Computed values

formula  space group  case  functional  remark  PL FWHM (300 K, electron capture, initial charge +1) [eV]
rhombohedral LaAlO3  R-3c  vanadium (V, which isn't a vacancy) on Al's site  DD-RSH-CAM  this method missed its lab check on levels  0.78